{"compound": "trigonal YPt2TlP2", "space_group": "P-3m1, trigonal", "method": "r2SCAN", "ΔH_f [eV/atom]": -0.9}
{"compound": "trigonal Pt3Au2", "space_group": "P-3m1, trigonal", "method": "r2SCAN", "ΔH_f [eV/atom]": 0.0}
{"compound": "tetragonal GdNi4As2", "space_group": "P4_2/mnm, tetragonal", "method": "r2SCAN", "ΔH_f [eV/atom]": -0.6}
{"compound": "Rb3Cu3Sb2", "space_group": "R-3m", "method": "r2SCAN+rVV10", "ΔH_f [eV/atom]": -0.3}
{"compound": "orthorhombic Ba2AgGe", "space_group": "Pmmn, orthorhombic", "method": "PBE", "ΔH_f [eV/atom]": -0.4}
{"compound": "C15 LaRh2", "method": "r2SCAN", "ΔH_f [eV/atom]": -0.7}
{"compound": "trigonal MgPt7Ag", "space_group": "P312, trigonal", "method": "PBE", "ΔH_f [eV/atom]": -0.2}
{"compound": "BiO(IO3)", "space_group": "Pca21", "method": "HSE06+D3", "ΔH_f [eV/atom]": -0.7}